## hexagonal VNi₂Be in P6₃/mmc, (10-12) slab, nonmagnetic calculation
PBEsol results
surface energy σ: 2.70 J/m²

## cubic HfPtGa in F-43m, neutral vacancy on the gallium sublattice
r²SCAN results
total magnetic moment difference (cell with one vacancy minus perfect cell): -6.42 μB

## monoclinic KSr₅Ca₅GdZn₆Bi₁₂ in Cm
r2SCAN+rVV10 results
remark: the magnetic order is undecided
net spin moment: 0.23 μB per atom

## monoclinic ErNi₂B₂ in C2/c, (11-1) slab, nonmagnetic calculation
r²SCAN results
work function Φ: 2.86 eV

## monoclinic Tl₆Cd₂Br₃Cl₇ in Cm
r2SCAN+rVV10 results
net spin moment: 0.00 μB per atom

## orthorhombic NiRu in Pmmn
r²SCAN results
shear modulus of elasticity: 143 GPa
elastic modulus: 363 GPa

## AgAsS2 in R-3
HSE06 results
calculated minimum direct band gap: 2.48 eV
experimental value: AgAsS2 (phase not stated): smallest direct gap 2.14 eV (293 K, photoconductivity spectral maximum)

## monoclinic NaSiSe₂ in P2/m, (011) slab
r2SCAN+rVV10 results
surface energy σ: 0.45 J/m²

## orthorhombic KBaPtBi in Ama2
r2SCAN+rVV10 results
net spin moment: 0.00 μB per atom

## monoclinic Sr₇Ag₂₄BeF₄₈ in Cm
r²SCAN results
formation enthalpy: -2.05 eV/atom

## tetragonal LiCuAl₂Se₄ in I-4, (101) slab, against: water
r2SCAN+rVV10 results
remark: from the mean of two faces 0.5 eV apart; about 0.4 eV less on a face of like energy
semilocal ionisation potential IP = E_vac − E_V: 5.61 eV
EA (semi-local DFT): 3.35 eV

## monoclinic Ti₈O₁₅ in C2/m
PBEsol results
incompressibility: 182 GPa

## monoclinic Zr₈O₃N₂ in C2/m
r²SCAN results
V/N: 14.8 Å³ per atom

## tetragonal CaTh(AsO₄)₂ in I-4m2
r²SCAN results
V/N: 14.0 Å³ per atom

## Cu2BeSiSe2S2 in Pc
HSE06 results
V/N: 18.3 Å³ per atom

## KNaIr4Zn2Ge4 in P4mm
r2SCAN+rVV10 results
formation enthalpy: -0.30 eV/atom

## rhombohedral V₆MoSe₁₄ in R3
r2SCAN+D4 results
formation enthalpy: -0.82 eV/atom

## BaSe in Pm-3m
r2SCAN+rVV10 results
formation enthalpy: -2.24 eV/atom
experimental value: BaSe (Fm-3m): formation enthalpy -89 kcal/mol, or -1.93 eV/atom (298.15 K)

## tetragonal Ca₄AgAsSe₂ in I4/mmm
r2SCAN+rVV10 results
shear modulus of elasticity: 28 GPa
elastic modulus: 69 GPa

## monoclinic Cs₂Cd₂O₃ in P2₁/c, oxygen self-interstitial
SCAN results
remark: in a cell of 14 atoms
interstitial oxygen binding energy: -0.09 eV
volume occupied by a single inserted O atom: 18.6 Å3

## Sr3LaAl2Ta2O12 in P-4m2
r²SCAN results
mass per unit volume: 7.06 g cm⁻³
E_hull (compound itself excluded from the hull): 63 meV/atom
E_coh per atom: 6.65 eV/atom
D(E_F): 0.24 per eV per atom

## tetragonal ZnGa₂SiAs₄ in P-42m
r2SCAN+rVV10 results
shear modulus of elasticity: 48 GPa
elastic modulus: 119 GPa

## tetragonal CuP₃ in I-42d
HSEsol results
calculated band gap: 0.97 eV

## trigonal CsSc₂S₃ in P-3m1
r²SCAN results
V/N: 22.9 Å³ per atom

## orthorhombic DyIn₃O₆ in Pcca, (101) slab
r²SCAN results
surface energy σ: 1.30 J/m²

## alpha-NaAlO₂
r²SCAN results
formation enthalpy: -2.79 eV/atom
experimental value: NaAlO2 (Pna21): formation enthalpy -1135.1 kJ/mol (298 K)

## triclinic TaNbO₅ in P-1
r2SCAN+rVV10 results
net spin moment: 0.00 μB per atom

## Sc2CO in I41/amd, (100) surface
r²SCAN results
remark: on (100), N next to Sc, H to C and Sc
E_a(NH₃* dissociation, r2SCAN): 0.55 eV
transition-state (TS) energy for NH₃ splitting at the r2SCAN level: -0.2 eV

## orthorhombic Cs₂AgVS₄ in Fddd, phosphorus-for-sulfur substitution
r2SCAN, against HSE06's band edges results
dopant acceptor ionization energy E_A − E_V: 1.57 eV
depth of the deepest CTL from the closest band edge: 0.84 eV

## cubic Lu₂Sn₂O₇ in Fd-3m, (331) slab
r²SCAN results
remark: may be polar
surface energy σ: 1.52 J/m²

## ThSc3Zr6Pt7Au3Pb7Sn3 in R3m
r2SCAN+rVV10 results
calculated band gap: 0.54 eV

## cubic Sc₂CSe in Fd-3m
r²SCAN results
incompressibility: 123 GPa